crystal, space group, theory, energy of formation [eV/atom]
Ca2Ni3Au, "R-3m, rhombohedral", DFT-r2SCAN, -0.3